DFT (PBEsol) predicts that C substituting for S (3-fold site) in KMo6S8 (space group R-3) (1 in 16) has a D(E) averaged from about 0.4 eV below to about 0.4 eV above E_F of 0.586 states/eV per atom.